r2SCANh predicts that TiNaKRbOF₅ [Imm2] (remark: doubtful: it includes the strain energy of another functional's geometry) has a mixing enthalpy with respect to I4mm K₂NaTiOF₅ and I4mm Rb₂NaTiOF₅ of 1.923 meV/atom.